DFT results

* otherwise hydrogen-covered silicon (110) face, band of the symmetric Si-H stretch of SiH3 bonded to Si (one mode per cell) at the reacting site before the step Si2H5* → SiH* + SiH4(g) (at two bonded surface atoms (Si-Si2H5 and Si-H)), 1.3 nm² cell: rev-vdW-DF2 (remark: not checked against measurements) infrared intensity (per cell, field normal to the surface) 21 km/mol